## C12H11Cl3CoN6 in P-1, at 3 GPa
PBEsol+SOC results
magnetic moment: 0.09 μB/atom

## CdSb<sub>2</sub> in #205
HSEsol results
remark: doubtful: it includes the strain energy of another functional's geometry
total energy with respect to the I4122 structure: 219.2 meV per atom

## In<sub>3</sub>Al<sub>3</sub>N<sub>5</sub>Sb in #156
PET-MAD-S 1.6 (machine-learned potential) results
remark: without LO-TO splitting
maximum zone-center phonon frequency (no LO-TO splitting): 769 cm^-1

## Zr2PtNiSi4 in Cmc21, Cmc21 order with 100% unlike pairs
GGA-PBEsol results
formation energy per atom: -0.59 eV per atom